Simulation summary

r²SCAN+rVV10 run on ZrO2(001) (monoclinic, hydroxylated, bridging OH at 7.5 nm⁻²), C atom (in C9H17N2Zr; bonded to 3 H and N; C-N 1.47 Å; one of 2 alike) of the adsorbed product of the step O-H* + ZrCp(NMe2)3 → O-Zr(C5H5)(NMe2)2* + HNMe2, θ = 0.93 nm⁻² (remark: the product may have lower forms) finished: smallest bond length d(C–H) = 1.09 Å, largest bonded C–H distance = 1.10 Å, height along the surface normal, measured from the adsorbate-free slab's topmost heavy atom = 2.4 Å
r²SCAN+rVV10 run on non-crystalline HfO2, reaction Hf-O + H2S → Hf-SH + H-O of one molecule with one Hf-O bond, single site chosen for a low-energy TS and product: bond length 2.08 Å, Hf under attack bound to 6 O, departing O bound to 3 Hf with angles of 106° and 147° to that bond (remark: a learned potential made the glass; other bonds change too; the highest of 2 saddles; the attacked bond doesn't fully break; a higher saddle may lie on the way) finished: ZPE correction to the TS energy (relative to the gas-phase molecule and the empty glass) = 0.18 eV
DD-r²SCAN run on zinc blende ZnTe, germanium atom occupying a zinc lattice site (Ge_{Zn}), M_tot = 0 μ_B at q = +2, M_tot = 1 μ_B at q = +1 finished: (2+/+) thermodynamic transition level above the valence band edge = 0.57 eV, (2+/+) thermodynamic transition level below the conduction band edge = 1.92 eV
r2SCAN run on rhenium (Re) in P63/mmc, isolated [10-10] wire in vacuum, 0.48 nm in diameter,, 6 atoms in one repeat length finished: proportion of bulk bonds up to 3.29 Å long missing from the unrelaxed as-cut structure = 53 %, fraction of undercoordinated atoms in the ideal bulk-cut structure = 100 %
ωB97M-V/SMD//B3LYP-D4 with 12 explicit outer waters plus a DLPNO-CCSD(T) correction found without them run on ligand-exchange equilibrium [Al(H2O)6]³⁺ + C2H4NO2⁻ ⇄ [Al(C2H4NO2)(H2O)4]²⁺ + 2 H2O in aqueous medium, ligand, in any protonation state: glycinate (remark: the same calculation in ωB97M-V/SMD missed its lab check; the method's mean absolute error on like measurements is 2.3 log units) finished: log10 of the association constant at 25 °C = 9.0
HSE06 on r²SCAN geometries run on Ga-Zn-O in the amorphous phase (Ga:Zn at. ratio 1:1), O atom (bonded to 2 Ga and 1 Zn; 3.41 Å from the defect) at an O vacancy holding one H (charge +1; as H on metal; the missing O was bonded to 3 Ga; nearest metals Ga at 1.9 Å, Ga at 2.4 Å, Ga at 2.8 Å, Zn at 2.9 Å and Zn at 3.4 Å) (remark: such values missed their lab check; a learned potential made the glass) finished: ¹⁷O quadrupolar coupling constant C_Q = 4.94 MHz
DD-r²SCAN run on α-gallium mononitride, manganese atom occupying a gallium lattice site complexed with a magnesium atom occupying a gallium lattice site (Mn_{Ga}–Mg_{Ga}), most favourable atomic arrangement for each defect charge (remark: not checked against measurements) finished: (+/0) thermodynamic transition level above the valence band edge = 1.04 eV, pressure coefficient of the (+1/0) transition level relative to the valence band maximum = 5 meV/GPa, d[E_C − ε(+1/0)]/dP = 33 meV/GPa
rev-vdW-DF2 run on Si(111), with one OH on each top Si atom, ordered monolayer of the aminosilane C14H16F17NSi (O-H* + R-SiMe2(NMe2) → O-SiMe2R* + HNMe2, R = 1H,1H,2H,2H-perfluorodecyl), coverage 3.13 molecules nm⁻², 2 per surface cell (remark: not checked against measurements) finished: per-molecule reaction energy ΔE_r (from the uncoated surface and gaseous reactant, ΔE_r < 0 favorable) = -1.00 eV, area-normalized reaction energy with respect to the uncoated substrate and the vapor (negative values favorable) = -3.1 eV/nm²
LAK with a full core hole on r²SCAN geometries run on amorphous In2O3 (a-In2O3), O atom (neighbours In at 2.10 Å (which has 6 O), In at 2.24 Å (6 O), In at 2.31 Å (6 O), In at 2.31 Å (6 O)), defect-free, melt-quenched sample 5, broadened by 1 eV, energy scale aligned to the experimental peak of ZnO (remark: not checked against measurements; a learned potential made the glass) finished: maximum cross-section σ_max of the 1st of 2 O K-edge absorption peaks = 1.13 Mb, O K-edge absorption cross section at the 2nd of 2 peaks = 0.71 Mb
r²SCAN+rVV10 run on (Mg, Ta) co-doped layered hexagonal AlN with 25% Mg and 12.5% Ta on the cation sites, layers held flat, ε_xx = ε_yy = -3% referred to the wurtzite phase's (0001) plane, one SQS realization, Al30Mg12Ta6N48 finished: effective coordination number around N = 3.4, average bond length of N = 1.828 Å
r2SCAN run on trimolybdenum silicide (Mo3Si) in Pm-3n, Ag_{i} diffusion (remark: not checked against measurements) finished: migration barrier in all three dimensions = 1.13 eV, transition-state solution energy of Ag, highest saddle, vs. elemental bulk Ag = 9.38 eV, relative energy of the true interstitial configuration, referenced to the most stable configuration with the atom on a host site = 0.01 eV, E_m for the direct interstitial mechanism, solute never residing on a host site = 1.25 eV
r²SCAN on r²SCAN+rVV10 geometries run on OH-terminated α-cristobalite SiO2(101) bearing 4.9 single Si–OH groups per square nanometer, adsorbed product of the step O-Hf(NEtMe)3* + H2S → O-Hf(NEtMe)2(SH)* + HNEtMe (earlier: Hf(NEtMe)4 binds at O-H and loses NEtMe as HNEtMe), θ = 0.61 nm⁻² (remark: the product may have lower forms) finished: E_vac(with adsorbate) − E_vac(without adsorbate) = -0.13 eV
r²SCAN+rVV10 run on freestanding ZnO thin film with (0001) orientation and 6 cation layers derived from the wurtzite structure (P63mc), 2×2 cell, adsorbates: NH2⁻ (positive face) and H⁺ (negative face), coverage 4 per 36 Å² on each face (remark: not checked against measurements) finished: mean QTAIM charge of the cations in cation plane 1 from the surface at the positive end of the polarization = 1.18 e, mean QTAIM charge of the cations in cation plane 2 from the surface at the positive end of the polarization = 1.25 e, mean QTAIM charge of the cations in cation plane 3 from the surface at the positive end of the polarization = 1.27 e, mean QTAIM charge of the cations in cation plane 4 from the surface at the positive end of the polarization = 1.27 e, mean QTAIM charge of the cations in cation plane 5 from the surface at the positive end of the polarization = 1.27 e, mean QTAIM charge of the cations in cation plane 6 from the surface at the positive end of the polarization = 0.97 e
rev-vdW-DF2 run on atomic O coadsorbed with 3.0 preadsorbed PF3 per nm² on Rh(111), periodic surface cell of 1.01 square nanometres (remark: this method missed its lab check on clean surfaces) finished: formation energy relative to H2O(g) and H2(g) = 0.27 eV, E_ads − E_ads(clean surface), positive if weaker = 0.05 eV
HSE06 run on indium gallium zinc oxide (InGaZnO4) in P2/m, tin atom occupying an indium lattice site complexed with a nitrogen atom occupying an oxygen lattice site (Sn_{In}–N_{O}), cation-ordered cell, In site with 6 O neighbours (mean In–O 2.19 Å), O site with 1 Ga + 3 In neighbours (mean 2.15 Å), total moment 1 μB at q = +3 and 2 μB at q = +2, metastable configuration at q = +2 (remark: it has rearranged away from the named sites; one charge is never the lowest (negative U); the pair isn't bound at some charges) finished: mass-weighted atomic displacement between the relaxed +3 and +2 charge states = 7.22 amu^½ Å, largest single-atom relaxation between charge states +3 and +2 = 0.62 Å
r2SCAN run on Ti substituting for Al at the coincidence interface of RuAl(110) with N-terminated TiN(111), A = 1.64 nm² per solute, coincidence lattice of 13:21 surface meshes, azimuthal rotation 11.3°, TiN strained by 1.7% and -1.2% (remark: not checked against measurements; an idealized interface, with no sites tried inside the TiN; the host has moments that may be an artifact; may not be fully relaxed) finished: free-surface segregation energy from a substitutional site in bulk RuAl (negative if bound), solute on the RuAl fracture surface = -0.06 eV